First-principles data

When Sc2GaN3 (P-3m1) (in the unit cell of Sc2AlN3) is calculated with GGA-PBEsol, the calculated band-gap energy is 0.7 eV. We ran GGA-PBEsol on Pt3ZnO6 (Cmmm) (+1.5% uniaxial strain along [100]) and found that its calculated minimum direct energy gap is 0.303 eV.